Within HSE06, tetragonal zircon BiVO4 (I4_1/amd, #141) (-0.8% uniaxial strain parallel to [100]) is found to have a frequency of the lowest Γ-point optical mode (negative values denote imaginary frequencies) of 54.87 cm⁻¹.
Within r²SCAN, In2SnTe (I-42d) is found to have a frequency of the lowest Γ-point optical mode (negative values denote imaginary frequencies) of 35.94 cm⁻¹.
Within r²SCAN, MnP-type WP (Pnma, #62) (ε_biax = +1% in the (010) plane) is found to have a frequency of the lowest Γ-point optical mode (negative values denote imaginary frequencies) of 118.6 cm⁻¹.
Ca3Cu2Zn2P4 (P-3m1) was studied in PBEsol, where its frequency of the lowest Γ-point optical mode (negative values denote imaginary frequencies) equals 59.44 cm⁻¹.
Within HISS, NbAu4 (I4/m, #87) is found to have a frequency of the lowest Γ-point optical mode (negative values denote imaginary frequencies) of 85.60 cm⁻¹.
Ta3AlC2 (P63/mmc) was studied in r²SCAN, where its frequency of the lowest Γ-point optical mode (negative values denote imaginary frequencies) equals 50.18 cm⁻¹.
IrAgCu2 (P4/mmm, #123) (at p = 10 GPa) was studied in LDA, where its frequency of the lowest Γ-point optical mode (negative values denote imaginary frequencies) equals 114.6 cm⁻¹.
Within PBEsol, Hf2CuPdAl2 (C2/m) is found to have a frequency of the lowest Γ-point optical mode (negative values denote imaginary frequencies) of 84.86 cm⁻¹.